Ag2CdGeTe3Se (Cm) was studied in r²SCAN+rVV10, where its rms displacement of Ag along the a axis at 298 K equals 0.204 angstrom, its rms displacement of Ag along the b axis at 298 K equals 0.206 angstrom, its √⟨u_c²⟩ of Ag at 298 K equals 0.213 angstrom, its rms displacement of Cd along the a axis at 298 K equals 0.159 angstrom, its rms displacement of Cd along the b axis at 298 K equals 0.156 angstrom and its √⟨u_c²⟩ of Cd at 298 K equals 0.175 angstrom.
Within r²SCAN+rVV10, FeN2Se2 (C2/m) is found to have a Vzz at the Se nucleus of -11.1 ×10²¹ V/m² and a selenium electric field gradient (EFG) asymmetry parameter of 0.65.